r²SCAN ΔSCF on r²SCAN+rVV10 geometries predicts that a Sb atom (in C6H18ClInSbSi2; bonded to 2 Si and In) of the adsorbed product of the step O-InCl2* + Sb(SiMe3)3 → O-InCl(Sb(SiMe3)2)* + SiMe3Cl (earlier: InCl3 monomer binds at O-H and loses Cl as HCl) on α-cristobalite SiO2(101) with 4.9 single silanols per nm² (coverage 0.61 per nm²) (remark: not checked against measurements; the product may have lower forms) has an initial-state part of the Sb 3d5/2 shift (relative to Sb bonded to 3 Si in gaseous Sb(SiMe3)3) of 1.27 eV.